Computed values

Within r2SCAN on HSE06 geometries, a Ti–O defect pair (Ti(Al)–O(N)) in wurtzite AlN (P63mc, hexagonal) (charge state +1, total spin 1/2, point group approx. Cs) is found to have a net spin magnetization summed over all Al sites of 0.05 electrons, a net spin magnetization summed over all N sites of 0.04 electrons, a net spin magnetization summed over all O sites of 0.04 electrons and a net spin magnetization summed over all Ti sites of 0.87 electrons.
Within r2SCAN on HSE06 geometries, a Si–Hf defect pair (Si(Al)–Hf(Al)) in theta-Al2O3 (+1 charge state, S = 1/2, on a 4-fold coordinated Al site (mean Al–O distance 1.77 Å) and a 6-fold one (mean Al–O distance 1.93 Å), near-Cs symmetry) (remark: this charge is never the stable one) is found to have a net spin magnetization summed over all Al sites of 0.21 electrons, a net spin magnetization summed over all Hf sites of 0.42 electrons, a net spin magnetization summed over all O sites of 0.37 electrons and a net spin magnetization summed over all Si sites of 0.00 electrons.
Al on Si's site next to interstitial F in 4H-SiC (P63mc) (4H polytype, charge -1, spin 1/2, on the hexagonal site of Si, about C1 symmetry) was studied in DD-PBE0 on HSE06 geometries (remark: this charge is never the stable one), where its net spin magnetization summed over all Al sites equals 0.05 electrons, its net spin magnetization summed over all C sites equals 0.84 electrons, its net spin magnetization summed over all F sites equals 0.07 electrons and its net spin magnetization summed over all Si sites equals 0.05 electrons.
A vacancy–Al defect pair (v(Mg)–Al(Mg)) in rock salt MgO (charge state +1, spin S = 1, roughly C2v local symmetry) was studied in HSE06, where its net spin magnetization summed over all Al sites equals 0.00 electrons, its net spin magnetization summed over all Mg sites equals -0.03 electrons and its net spin magnetization summed over all O sites equals 2.03 electrons.